DFT results

When In0.5Ga0.5As (alloy) is measured, the band gap is 0.8 eV (polycrystal, 100 K, direct, n = 5e16 to 2.5e18 cm-3, photoconductivity). According to HLE16, rhombohedral ordered In0.5Ga0.5As [R3m, no. 160] (remark: doubtful: the gap is so narrow that the bands may be crossed or inverted) has a calculated energy band gap of 0.1 eV. At the HSE06 hybrid DFT level, monoclinic CoBr3 [C2/m, no. 12] shows a calculated energy band gap of 2.5 eV. Measurements on AgGaSe2 (I-42d) find a band gap of 1.8 eV. According to SCAN, chalcopyrite AgGaSe2 [I-42d, no. 122] has a calculated energy band gap of 0.7 eV. At the HSEsol level, cubic NaRbKSb [F-43m, no. 216] shows a calculated energy band gap of 0.6 eV.